- Mn2Ga2Si (0001) [P-3m1], 5.0 Å film: CHGNet 0.3.0 (machine-learned potential) surface energy 0.60 J/m²